Relaxed structures from a DFT study of a Ga vacancy near the interface of SiO2 on the polar faces of Al0.25Ga0.75N

They can include metastable forms and reference structures, such as a clean host or a free molecule. Learned potentials proposed many of the starting structures, and made any amorphous part.

A periodic cell (Al40Ga117H12N150O146Si66, net moment 3 μB), relaxed in HSE06:
531
Lattice="11.0371 11.4701 0 -11.9201 11.4701 0 0.8757 -0.6175 24.9292" pbc="T T T"
N 1.878 20.271 0.43
N -2.978 7.166 0.494
N 2.303 8.833 0.457
N -3.428 18.64 0.49
N -6.848 11.045 0.581
N 4.625 11.057 0.6
N -2.065 4.144 0.702
N 3.295 5.712 0.731
N 0.167 6.432 0.722
N -6.052 7.919 0.691
N 5.424 7.927 0.697
N -2.518 15.619 0.691
N 2.862 17.17 0.725
N -0.277 17.904 0.711
N -5.681 16.357 0.751
N 5.806 16.35 0.755
N -1.188 21.016 0.812
N -1.081 1.12 0.948
N 1.04 3.364 0.873
N -0.719 9.555 0.855
N -3.692 10.311 0.857
N 7.783 10.318 0.855
N -10.03 11.869 0.883
N 1.442 11.878 0.878
N -1.549 12.597 0.94
N -4.7 13.366 0.88
N 6.797 13.367 0.883
N -7.788 14.169 0.943
N 0.596 14.854 0.859
N 3.701 14.153 0.962
Ga -1.179 7.701 1.241
Ga -7.38 9.285 1.209
Ga 4.095 9.294 1.224
Ga -1.629 19.171 1.229
Al 0.6 21.511 1.177
Ga -3.44 5.393 1.259
Ga 1.923 7.028 1.277
Ga -4.253 8.499 1.308
Ga 7.22 8.509 1.31
Al 1.056 10.058 1.288
Ga -8.177 12.313 1.264
Ga 3.306 12.309 1.324
Ga -0.765 16.158 1.343
Ga -3.893 16.871 1.25
Ga 1.486 18.483 1.266
Ga -2.445 2.377 1.429
Ga 2.782 3.968 1.436
Ga -0.311 4.679 1.359
Al 5.019 6.168 1.382
Al -1.988 10.847 1.441
Al 9.489 10.85 1.443
Ga -5.128 11.543 1.353
Ga 6.354 11.551 1.36
Ga -2.911 13.856 1.412
Ga 2.352 15.428 1.43
Al 4.585 17.629 1.379
Al 0.151 13.117 1.465
Ga -6.017 14.636 1.506
Ga 5.477 14.629 1.51
Al 0.622 1.623 1.552
N 0.602 21.173 3.074
N -3.441 5.446 3.247
N -1.205 7.726 3.219
N -7.362 9.212 3.219
N 4.107 9.227 3.226
N 1.104 9.983 3.207
N -7.967 12.39 3.214
N -3.886 16.917 3.24
N -1.655 19.174 3.209
N -0.309 4.712 3.3
N 5.007 6.222 3.283
N 1.973 7.021 3.263
N -4.314 8.478 3.258
N 7.158 8.483 3.259
N -2.032 10.794 3.314
N 9.438 10.793 3.314
N -5.139 11.55 3.306
N 6.329 11.556 3.309
N 3.285 12.32 3.294
N 0.184 13.111 3.327
N -0.752 16.154 3.288
N 4.569 17.68 3.281
N 1.538 18.454 3.254
N 0.575 1.708 3.368
N 2.806 4.015 3.369
N -2.95 13.873 3.354
N 8.525 13.871 3.366
N -6.007 14.683 3.418
N 5.466 14.671 3.421
N 2.367 15.456 3.364
Ga -1.124 1.124 3.941
Ga -2.079 4.203 3.927
Al 3.26 5.76 3.913
Ga 0.165 6.489 3.88
Ga -2.959 7.215 3.896
Al -6.042 7.973 3.865
Al 5.423 7.99 3.866
Al 2.385 8.762 3.887
Ga -0.694 9.501 3.863
Ga -3.809 10.265 3.915
Ga 7.657 10.276 3.916
Ga -6.884 10.976 3.937
Ga 4.574 11.018 3.922
Ga 1.508 11.796 3.879
Ga -1.597 12.593 3.928
Ga 3.683 14.118 3.95
Ga 0.588 14.903 3.946
Ga -2.531 15.678 3.924
Al 5.885 16.438 3.923
Al -5.599 16.453 3.921
Al 2.83 17.199 3.91
Ga -0.279 17.945 3.87
Ga -3.415 18.687 3.892
Al 1.983 20.182 3.892
Ga -1.175 20.965 3.859
Ga 1.026 3.429 3.959
Ga -4.715 13.342 3.968
Ga 6.77 13.34 3.973
Ga -7.81 14.174 3.962
N 3.235 5.765 5.817
N -2.955 7.248 5.849
N -6.063 8.025 5.777
N 5.415 8.029 5.779
N 2.405 8.744 5.814
N -0.703 9.517 5.812
N 1.496 11.812 5.825
N -5.593 16.45 5.816
N 5.884 16.443 5.818
N 2.794 17.222 5.812
N -0.256 17.921 5.845
N -3.399 18.717 5.845
N 1.969 20.202 5.804
N -1.152 20.98 5.8
N 0.995 3.474 5.894
N -2.039 4.218 5.877
N 0.185 6.465 5.856
N -3.853 10.307 5.872
N 7.621 10.309 5.874
N -6.875 11.003 5.887
N 4.597 11.009 5.888
N -1.602 12.584 5.863
N 9.859 12.584 5.878
N -4.731 13.31 5.904
N 6.742 13.31 5.909
N -7.803 14.137 5.89
N 3.67 14.118 5.889
N 0.552 14.914 5.877
N -2.481 15.686 5.87
N -9.985 11.829 6.016
Ga 0.583 1.664 6.447
Al 1.927 6.989 6.424
Al 4.143 9.256 6.45
Ga -2.045 10.783 6.445
Ga 9.427 10.785 6.446
Al -0.738 16.165 6.448
Al 1.486 18.442 6.418
Ga 0.604 21.474 6.425
Ga 2.776 3.972 6.463
Al -0.3 4.713 6.455
Ga -3.399 5.465 6.515
Ga 5.011 6.253 6.501
Ga -1.176 7.75 6.459
Ga -4.302 8.506 6.495
Ga 7.173 8.509 6.494
Al -7.332 9.25 6.454
Ga 1.056 10.034 6.453
Al -5.145 11.557 6.482
Al 6.322 11.558 6.483
Ga -8.183 12.332 6.467
Ga 3.257 12.31 6.478
Ga 0.174 13.093 6.468
Ga -2.938 13.869 6.452
Ga 8.53 13.872 6.455
Ga -6.016 14.667 6.487
Ga 5.452 14.658 6.488
Ga 2.338 15.425 6.454
Ga -3.84 16.937 6.514
Ga 4.572 17.715 6.5
Ga -1.621 19.209 6.452
N -0.3 4.676 8.34
N 1.93 6.965 8.328
N -0.738 16.138 8.332
N 1.488 18.431 8.319
N 0.641 1.589 8.408
N 2.811 3.926 8.395
N -1.205 7.776 8.406
N -7.3 9.231 8.362
N 4.179 9.233 8.364
N 1.065 10.096 8.419
N -2.041 10.769 8.381
N 9.436 10.766 8.381
N -5.159 11.578 8.376
N 6.317 11.579 8.379
N -8.239 12.36 8.428
N 3.229 12.356 8.433
N 0.206 13.049 8.412
N -2.944 13.857 8.371
N 8.53 13.86 8.375
N -6.053 14.702 8.44
N 5.421 14.701 8.442
N 2.367 15.39 8.388
N -1.645 19.241 8.397
N 0.623 21.559 8.401
N -3.447 5.447 8.468
N 5.062 6.249 8.495
N -4.347 8.483 8.459
N 7.133 8.482 8.459
N -3.885 16.916 8.466
N 4.618 17.718 8.493
Ga 0.115 6.469 8.937
Ga 2.382 8.765 8.912
Al 3.673 14.148 8.937
Al -7.802 14.155 8.937
Ga -0.326 17.933 8.929
Ga 1.94 20.231 8.905
Ga 1.029 3.398 9.029
Ga -2.066 4.169 9.014
Ga 3.278 5.69 9.03
Ga -3.82 10.283 8.997
Ga 7.656 10.283 8.996
Ga -6.914 11.04 9.018
Ga 4.561 11.042 9.021
Al -9.969 11.844 9.013
Al 1.512 11.841 9.04
Ga -1.612 12.574 8.966
Ga 9.862 12.575 8.96
Ga -4.713 13.382 9.017
Ga 6.763 13.382 9.018
Ga 0.589 14.862 9.03
Ga -2.506 15.637 9.012
Ga 2.836 17.154 9.025
Ga -2.967 7.241 9.102
Al -6.056 8.007 9.148
Al 5.423 8.01 9.148
Ga -0.703 9.54 9.071
Al -5.6 16.425 9.134
Al 5.878 16.423 9.134
Ga -3.408 18.712 9.099
Ga -1.147 21.008 9.063
N 2.358 8.691 10.849
N -7.834 14.196 10.773
N 3.642 14.196 10.774
N 1.915 20.16 10.839
N -2.047 4.107 10.924
N 0.154 6.491 10.86
N -3.786 10.293 10.913
N 7.692 10.293 10.913
N -1.623 12.588 10.867
N 9.854 12.587 10.863
N -2.488 15.577 10.922
N -0.288 17.959 10.852
N 0.99 3.311 10.975
N 3.203 5.726 11.013
N -2.946 7.243 11.042
N -6.95 11.021 11.005
N 4.529 11.023 11.01
N -9.935 11.856 10.971
N 1.546 11.858 10.991
N -4.667 13.385 10.964
N 6.811 13.386 10.967
N 0.548 14.78 10.975
N 2.76 17.195 11.008
N -3.387 18.714 11.038
N -6.138 8.08 11.138
N 5.342 8.08 11.139
N -0.655 9.581 11.07
N -5.607 16.403 11.095
N 5.87 16.403 11.095
N -1.096 21.05 11.061
Al 1.874 6.956 11.166
Al 1.432 18.425 11.161
Al 0.544 1.539 11.535
Ga -0.283 4.674 11.515
Ga -10.309 10.051 11.542
Ga -2.048 10.834 11.534
Ga 9.431 10.834 11.528
Ga -5.129 11.585 11.512
Ga 6.351 11.584 11.512
Ga -8.129 12.464 11.462
Ga 3.356 12.468 11.481
Al 0.103 13.011 11.545
Al -2.9 13.84 11.541
Al 8.58 13.84 11.54
Ga -0.725 16.144 11.514
Ga 2.745 3.893 11.643
Ga 1.171 10.051 11.553
Ga -6.1 14.552 11.576
Ga 5.377 14.552 11.573
Ga 2.304 15.363 11.642
Ga -3.319 5.407 11.659
Ga -1.149 7.739 11.733
Ga -4.262 8.543 11.677
Ga 7.218 8.544 11.677
Al -7.54 9.333 11.651
Al 3.941 9.335 11.655
Ga -3.76 16.878 11.657
Ga -1.59 19.209 11.727
Ga 4.971 6.219 11.797
Ga 4.529 17.688 11.795
O -6.834 13.477 13.032
O 4.637 13.469 13.031
O -8.783 9.714 13.103
O 2.7 9.72 13.111
O 0.237 0.942 13.15
H 2.8 3.782 13.167
O -0.211 12.418 13.159
O -2.607 13.607 13.232
O 8.88 13.606 13.229
H 2.356 15.257 13.166
O -0.54 16.623 13.247
H -1.377 19.326 13.245
O -0.099 5.147 13.25
H -0.943 7.854 13.252
O -4.988 11.398 13.28
O 6.495 11.401 13.281
O -2.785 5.254 13.375
O -3.952 8.921 13.443
O 7.529 8.922 13.443
O -3.225 16.729 13.372
O 4.974 6.059 13.625
O 4.531 17.529 13.622
O -2.4 11.046 13.714
O 9.084 11.044 13.71
Si -1.624 12.555 13.939
Si 9.862 12.552 13.934
Si -3.982 10.413 14.027
Si 7.501 10.414 14.026
Si -1.397 5.235 14.184
Si -1.838 16.711 14.183
Si 4.766 13.744 14.641
Si -6.708 13.752 14.641
O 3.271 7.693 14.666
Si -8.472 9.277 14.688
Si 3.011 9.273 14.692
O 2.837 19.168 14.668
O -5.539 14.895 14.784
O 5.939 14.884 14.784
O 4.394 10.042 14.935
O -7.097 10.06 14.928
Si 4.141 6.353 14.971
Si 3.701 17.824 14.969
O -8.184 14.181 15.149
O 3.292 14.181 15.146
O -1.309 3.998 15.215
O 3.005 5.219 15.241
O -1.389 6.545 15.173
O -1.75 15.473 15.212
O 2.561 16.691 15.236
O -1.83 18.02 15.172
O -0.838 1.455 15.466
O -4.556 10.479 15.549
O 6.93 10.482 15.549
O -1.289 12.93 15.471
O -6.296 12.495 15.553
O 5.171 12.485 15.553
O 1.163 3.227 15.684
O 0.719 14.699 15.68
Si 2.694 3.741 15.824
O -9.605 9.55 15.81
O 1.881 9.552 15.816
Si 2.25 15.214 15.819
O -3.724 5.577 15.9
Si -6.098 10.927 15.853
Si 5.386 10.92 15.857
O -4.165 17.054 15.899
Si -0.403 2.944 15.999
Si -0.847 14.419 15.998
Si -4.793 15.541 16.077
Si 6.685 15.534 16.076
O -6.426 6.557 16.335
O 5.051 6.561 16.337
Si -2.531 6.656 16.291
Si -2.972 18.131 16.291
O -2.839 8.252 16.529
O 8.639 8.255 16.53
O -0.559 9.644 16.652
O -3.774 14.477 16.737
O 7.704 14.47 16.738
O -1.005 21.121 16.656
Si 0.969 9.389 17.163
O -5.981 15.73 17.165
O 5.496 15.725 17.163
Si 0.524 20.86 17.161
O 2.975 3.784 17.393
Si -2.006 9.38 17.356
Si 9.469 9.384 17.36
O -6.568 10.587 17.352
O 4.923 10.578 17.357
O 2.531 15.258 17.387
O -0.849 3.039 17.564
O -2.869 10.729 17.634
O 8.603 10.729 17.641
O -1.29 14.518 17.564
Si 5.593 5.755 17.672
O -2.011 6.166 17.744
Si 5.152 17.221 17.67
O -2.453 17.639 17.744
O 1.083 7.933 17.914
O 0.636 19.403 17.91
Si -2.401 2.954 18.072
Si -2.842 14.429 18.071
O -10.042 10.53 18.233
O 1.432 10.533 18.234
O -4.557 6.266 18.497
O 6.922 6.27 18.498
O 4.389 5.629 18.731
Si 2.688 16.074 18.747
O 3.947 17.097 18.729
Si 3.131 4.604 18.752
Si -3.045 5.765 18.923
O -1.6 8.905 18.853
Si -6.536 11.018 18.907
Si 4.943 11.011 18.913
O 8.446 13.049 18.873
O -3.032 13.05 18.866
Si -3.488 17.238 18.924
O -2.045 20.375 18.856
O 1.828 5.536 18.977
Si -3.44 11.502 18.962
Si 8.035 11.502 18.971
O 1.387 17.008 18.974
O -2.887 4.154 19.062
O -7.419 12.365 19.12
O 4.051 12.355 19.114
O -3.329 15.627 19.063
O -5.01 11.397 19.186
O 6.465 11.4 19.199
Si 1.386 7.061 19.275
Si 0.941 18.532 19.271
O 3.396 3.425 19.813
O -7.028 9.732 19.782
O 4.455 9.725 19.791
Si -10.231 11.091 19.756
Si 1.249 11.088 19.759
O 2.948 14.892 19.805
O 2.109 1.167 19.957
O 2.614 7.803 20.012
O 1.667 12.634 19.968
O 2.168 19.279 20.007
Si -8.332 13.318 20.08
Si 3.148 13.316 20.075
Si -1.519 9.834 20.186
Si 9.96 9.835 20.188
O -0.28 10.857 20.185
O 11.197 10.861 20.177
O -2.567 6.483 20.283
O 0.101 6.891 20.27
O -2.807 10.784 20.27
O 8.669 10.782 20.277
O -3.009 17.956 20.284
O -0.341 18.357 20.268
Si -8.206 9.104 20.706
Si 3.275 9.097 20.716
O -9.333 10.257 20.805
O 2.149 10.251 20.803
Si -1.291 7.119 21.053
Si -1.732 18.59 21.053
O -1.438 8.71 21.323
O -1.87 20.181 21.324
O -7.589 13.345 21.51
O 3.907 13.357 21.496
O -6.115 11.214 22.093
O 5.346 11.212 22.106
O -7.831 8.663 22.229
O 3.641 8.65 22.24
O -1.38 6.456 22.561
Si -6.67 12.621 22.598
Si 4.805 12.629 22.599
O -1.824 17.93 22.563
O 5.361 4.201 23.236
O -5.327 8.621 23.165
O 6.149 8.635 23.179
O 4.932 15.667 23.231
O 1.145 18.755 23.234
O 0.004 4.285 23.3
O 1.567 7.306 23.266
O -0.441 15.748 23.293
O -1.249 1.913 23.4
O -2.685 4.093 23.404
O 2.767 4.7 23.354
O -4.071 6.245 23.404
O 7.402 6.257 23.405
O -5.486 13.411 23.374
O -1.708 13.382 23.391
O 5.996 13.407 23.378
O -3.137 15.563 23.392
O 2.33 16.152 23.358
O 1.565 0.84 23.482
Ga -5.443 10.36 23.522
Ga 6.023 10.373 23.54
O 1.11 12.337 23.522
O 4.242 18.073 23.546
Si 2.29 19.815 23.544
O 4.682 6.612 23.558
O -2.742 8.319 23.584
O 8.736 8.332 23.579
Si 2.711 8.373 23.56
O -1.132 10.337 23.647
O 10.336 10.352 23.635
O -3.703 10.894 23.585
O 7.763 10.906 23.591
Ga 1.206 5.564 23.698
Si -2.515 6.733 23.683
O -9.447 9.827 23.731
O 2.026 9.859 23.686
O -7.777 12.095 23.746
O 3.686 12.132 23.741
Ga -4.898 15.186 23.73
Ga 6.59 15.177 23.734
Ga 0.767 17.023 23.685
Si -2.963 18.217 23.681
Si -1.254 3.455 23.816
Si -5.32 7.222 23.844
Si -1.707 14.926 23.803
Ga -0.174 0.588 23.907
Si 4.213 5.077 23.86
Si 6.154 7.234 23.851
Ga -0.635 12.054 23.889
Si 3.778 16.535 23.853
Si -2.604 9.842 24.018
Si 8.868 9.857 24.016
Si -9.194 11.398 24.049
Si 2.285 11.41 24.049
H -0.414 20.499 24.726
H 1.939 2.714 24.78
H 0.104 9.036 24.765
H -3.862 12.72 24.785
H 7.64 12.718 24.789
H 1.5 14.216 24.765
H -6.815 13.616 24.861
H 4.674 13.569 24.879
